- AuMgZn (Cmcm): r2SCAN plasma frequency 7.01 eV, rms Fermi velocity 10.7 ×10⁵ m/s, resistivity times mean free path 11.4 ×10⁻¹⁶ Ω m², lowest plasma frequency 5.30 eV, highest plasma frequency 7.97 eV, resistivity times mean free path along best axis 9.49 ×10⁻¹⁶ Ω m²
- AlBaSr (Cmcm): r2SCAN plasma frequency 1.86 eV, rms Fermi velocity 2.53 ×10⁵ m/s, resistivity times mean free path 40.8 ×10⁻¹⁶ Ω m², lowest plasma frequency 1.25 eV, highest plasma frequency 2.48 eV, resistivity times mean free path along best axis 24.6 ×10⁻¹⁶ Ω m²
- Au6In2Si (R-3m): r2SCAN plasma frequency 5.60 eV, rms Fermi velocity 8.64 ×10⁵ m/s, resistivity times mean free path 14.5 ×10⁻¹⁶ Ω m², lowest plasma frequency 5.40 eV, highest plasma frequency 5.70 eV, resistivity times mean free path along best axis 14.2 ×10⁻¹⁶ Ω m²
- Ni5Sb2Sr (Immm): r2SCAN plasma frequency 3.23 eV, rms Fermi velocity 2.79 ×10⁵ m/s, resistivity times mean free path 14.7 ×10⁻¹⁶ Ω m², lowest plasma frequency 2.85 eV, highest plasma frequency 3.60 eV, resistivity times mean free path along best axis 10.7 ×10⁻¹⁶ Ω m²
- Rh3ScZn2 (P-3m1): r2SCAN plasma frequency 5.43 eV, rms Fermi velocity 6.01 ×10⁵ m/s, resistivity times mean free path 10.3 ×10⁻¹⁶ Ω m², lowest plasma frequency 5.14 eV, highest plasma frequency 5.58 eV, resistivity times mean free path along best axis 9.96 ×10⁻¹⁶ Ω m²
- Cu2In7La3 (Cmmm): r2SCAN plasma frequency 3.68 eV, rms Fermi velocity 4.93 ×10⁵ m/s, resistivity times mean free path 19.5 ×10⁻¹⁶ Ω m², lowest plasma frequency 1.98 eV, highest plasma frequency 4.42 eV, resistivity times mean free path along best axis 14.6 ×10⁻¹⁶ Ω m²
- Ba2Pt7Zn12 (P-6): r2SCAN plasma frequency 3.87 eV, rms Fermi velocity 5.57 ×10⁵ m/s, resistivity times mean free path 20.4 ×10⁻¹⁶ Ω m², lowest plasma frequency 2.56 eV, highest plasma frequency 5.65 eV, resistivity times mean free path along best axis 10.4 ×10⁻¹⁶ Ω m²
- In5Ru2Zr4 (P2/m): r2SCAN plasma frequency 2.99 eV, rms Fermi velocity 3.57 ×10⁵ m/s, resistivity times mean free path 21.8 ×10⁻¹⁶ Ω m², lowest plasma frequency 2.42 eV, highest plasma frequency 3.48 eV, resistivity times mean free path along best axis 17.0 ×10⁻¹⁶ Ω m²
- AgSrZn3 (Cmcm): r2SCAN plasma frequency 4.50 eV, rms Fermi velocity 5.42 ×10⁵ m/s, resistivity times mean free path 14.9 ×10⁻¹⁶ Ω m², lowest plasma frequency 3.64 eV, highest plasma frequency 5.14 eV, resistivity times mean free path along best axis 12.3 ×10⁻¹⁶ Ω m²
- Co4La8Mg (C2/m): r2SCAN plasma frequency 2.07 eV, rms Fermi velocity 2.45 ×10⁵ m/s, resistivity times mean free path 30.3 ×10⁻¹⁶ Ω m², lowest plasma frequency 1.69 eV, highest plasma frequency 2.43 eV, resistivity times mean free path along best axis 22.8 ×10⁻¹⁶ Ω m²
- Ti5S4 (I4/m): r2SCAN plasma frequency 2.30 eV, rms Fermi velocity 1.93 ×10⁵ m/s, resistivity times mean free path 20.1 ×10⁻¹⁶ Ω m², lowest plasma frequency 2.18 eV, highest plasma frequency 2.35 eV, resistivity times mean free path along best axis 19.6 ×10⁻¹⁶ Ω m²
- H3MgNi2 (Cmce): r2SCAN plasma frequency 4.02 eV, rms Fermi velocity 5.07 ×10⁵ m/s, resistivity times mean free path 16.2 ×10⁻¹⁶ Ω m², lowest plasma frequency 3.36 eV, highest plasma frequency 4.49 eV, resistivity times mean free path along best axis 13.5 ×10⁻¹⁶ Ω m²